DFT results

HSE06 gives a neutral vacancy on the Y sublattice (14-fold site) in NbRu4Y3 (P4/mmm) (32 atoms per supercell) an average DOS within approximately ±0.4 eV of the Fermi level of 0.414 states/eV per atom.

WC predicts that AlB2-type B2Ta has an average DOS within approximately ±0.4 eV of the Fermi level of 0.333 states/eV per atom.

HSE06 predicts that In-site Cd (site 1 of 5) in Ca3In12Sn (P4/mmm) (1 out of 24) has an average DOS within approximately ±0.4 eV of the Fermi level of 0.417 states/eV per atom.

LDA predicts that In-site Zn (next to 3 S and 3 Se) in In4S2Se3 (C2/m) (1 out of 12) has an average DOS within approximately ±0.4 eV of the Fermi level of 0.224 states/eV per atom.

r²SCAN predicts that Pt substituting for Ti in B11 TiAu (P4/nmm) (1 in 16) has an average DOS within approximately ±0.4 eV of the Fermi level of 0.624 states/eV per atom.

HSE06 predicts that Al-site In (11-fold site) in epsilon-Al8Fe5 (1 out of 16) has an average DOS within approximately ±0.4 eV of the Fermi level of 0.292 states/eV per atom, an electron spin polarization in an energy window around EF of -4.02 %, a net spin magnetic moment per cell of 23.92 μ_B and a maximum site-projected spin moment of 2.966 μ_B.

r2SCAN+SOC gives As2BaRuTa (I-4m2) an average DOS within approximately ±0.4 eV of the Fermi level of 0.474 states/eV per atom.

PBEsol gives O-site Br in infinite-layer CuO2Sr (P4/mmm) (1 out of 16) an average DOS within approximately ±0.4 eV of the Fermi level of 0.182 states/eV per atom.

OFR2 gives a neutral vacancy on the O sublattice in B2La5N4O2 (P-1) (26 atoms per supercell) an average DOS within approximately ±0.4 eV of the Fermi level of 0.305 states/eV per atom.

r²SCAN predicts that La4SbTe3 (C2/m) has an average DOS within approximately ±0.4 eV of the Fermi level of 0.599 states/eV per atom.

HLE17 gives NiSiTi (P-62m) an average DOS within approximately ±0.4 eV of the Fermi level of 0.734 states/eV per atom.

PBEsol gives Mo-site Pb in Co12Mo2TiW (P-6m2) (1 out of 6) an average DOS within approximately ±0.4 eV of the Fermi level of 1.040 states/eV per atom.

AM05 predicts that AlCu2Ni (P4/mmm) has an average DOS within approximately ±0.4 eV of the Fermi level of 0.414 states/eV per atom.

r2SCAN+SOC predicts that CaLaIrZn (C2) has an average DOS within approximately ±0.4 eV of the Fermi level of 0.625 states/eV per atom.

OFR2 gives AgAl7Pt5Ru2 (Cm) (remark: doubtful: the cells may differ in a second way, such as a distortion that only some of them made, so their differences needn't come from the stated change) an average DOS within approximately ±0.4 eV of the Fermi level of 0.607 states/eV per atom.

r2SCAN+rVV10 gives neutral H in an interstitial position in Ir2La6NiPt (R3) (30 atoms per supercell) an average DOS within approximately ±0.4 eV of the Fermi level of 0.710 states/eV per atom.

EV93 gives GaInSn2 (P4/mmm) (remark: doubtful: the k-mesh, or the interpolation on it, may be too coarse) an average DOS within approximately ±0.4 eV of the Fermi level of 0.406 states/eV per atom.

mBEEF gives K-site Ba in K2O6RuSc (Fm-3m) (1 out of 8) an average DOS within approximately ±0.4 eV of the Fermi level of 0.472 states/eV per atom.

r²SCAN predicts that Ga-site Li in Au2Ga2Y (I4/mmm) (1 out of 10) has an average DOS within approximately ±0.4 eV of the Fermi level of 0.431 states/eV per atom.

TASK gives BaIn2Pt (P21/m) an average DOS within approximately ±0.4 eV of the Fermi level of 0.383 states/eV per atom.

OFR2 predicts that Pb substituting for Mg in Mg2AuZn3 (R-3m) (12.5% Pb) (remark: doubtful) has an average DOS within approximately ±0.4 eV of the Fermi level of 0.283 states/eV per atom.

HSE06 predicts that Pd2Sn (Pnma) has an average DOS within approximately ±0.4 eV of the Fermi level of 0.275 states/eV per atom.

AM05 predicts that AgHf2Ta (Ama2) has an average DOS within approximately ±0.4 eV of the Fermi level of 0.782 states/eV per atom.

r²SCAN predicts that Co2Cu2Al (R-3m) (remark: doubtful: a missing or small moment may come from starting with too little spin, or none) has an average DOS within approximately ±0.4 eV of the Fermi level of 0.837 states/eV per atom.

r²SCAN gives a neutral Zn-on-Pd antisite (13-fold site) in Pd5AgZn4 (P4/mmm) (40-atom cell) an average DOS within approximately ±0.4 eV of the Fermi level of 0.258 states/eV per atom.

PBEsol gives neutral antisite Ti on the Si sublattice (7-fold site) in CoNi2Si2Ti (P21/m) (24 atoms per supercell) an average DOS within approximately ±0.4 eV of the Fermi level of 0.653 states/eV per atom.

r²SCAN predicts that Ni-site Pt (next to 11 Ni and 1 P) in Ni8P (I4/mmm) (1 out of 24) has an average DOS within approximately ±0.4 eV of the Fermi level of 0.972 states/eV per atom, an electron spin polarization in an energy window around EF of -52.48 %, a net spin magnetic moment per cell of 11.92 μ_B and a maximum site-projected spin moment of 0.649 μ_B.

PBEsol gives AuBi2Y (P4/mmm) an average DOS within approximately ±0.4 eV of the Fermi level of 0.476 states/eV per atom.

PBEsol predicts that AuInLa3Mg2Pt2 (Amm2) has an average DOS within approximately ±0.4 eV of the Fermi level of 0.689 states/eV per atom.

r2SCAN+rVV10 gives Bi-site Sb (site 2 of 2) in Ba8Bi5Te (I-4) (1 out of 10) an average DOS within approximately ±0.4 eV of the Fermi level of 0.704 states/eV per atom.

PBEsol gives Fe-site Zn in FeGaNbNi (I-4m2) (1 out of 8) an average DOS within approximately ±0.4 eV of the Fermi level of 0.724 states/eV per atom and a net spin magnetic moment per cell of 0.044 μ_B.

optB88-vdW gives neutral N in an interstitial position in AgGe2La2Pd (P-6m2) (24 atoms per supercell) an average DOS within approximately ±0.4 eV of the Fermi level of 0.576 states/eV per atom.